Calculated properties

Calculations on Pb3CdS4 [R-3m] with DFT (LDA) yield a hole effective mass m_h* harmonically averaged over directions of 0.239 m_0.
With DFT (LDA), we obtain for tetragonal MgO2Sn [P4mm] (at 2 GPa) a hole effective mass m_h* harmonically averaged over directions of 0.843 m_0.
Calculations on a two-dimensional (2D) nanosheet of SSeZr (constrained to the SnSSe lattice) with MS2 yield a hole effective mass m_h* harmonically averaged over directions of 0.237 m_0.
With GFN1-xTB (tight binding), we obtain for monoclinic Si11Sn [Cm] (under uniaxial strain of -0.75% in the [001] direction) a hole effective mass m_h* harmonically averaged over directions of 0.252 m_0, a strain energy E_s of 0.476 meV per atom and a uniaxial tensile stress (negative in compression) of -0.893 GPa.
With DFT (r2SCAN), we obtain for Al5GaN6 [P4/mmm] (on the lattice of Al5InN6) (remark: doubtful) a hole effective mass m_h* harmonically averaged over directions of 0.555 m_0.
Calculations on monoclinic AlB5N3P3 [Cm] with GFN1-xTB (tight binding) (remark: doubtful) yield a hole effective mass m_h* harmonically averaged over directions of 0.495 m_0.
With DFT-PBEsol, we obtain for monoclinic AlInO3 [C2/m] (remark: doubtful) a hole effective mass m_h* harmonically averaged over directions of 0.800 m_0.
With DFT-PBE, we obtain for trigonal CdMg3Se6Zn2 [P3m1] (constrained to the Mg3CdZn2S6 lattice) a hole effective mass m_h* harmonically averaged over directions of 0.463 m_0.